{"formula": "ZrTiSi2", "sg": "P21/m", "case": "(010) surface, 7.4 Å film", "xc": "r²SCAN", "remark": "doubtful: it includes the strain energy of another functional's geometry", "surface energy [J/m2]": 1.89}
{"formula": "ordered ZrCoP0.5Sb0.5", "sg": "R3m, no. 160", "case": "(11-20)-oriented surface, t_film = 4.2 Å", "xc": "GGA-PBE", "surface energy [J/m2]": 1.63}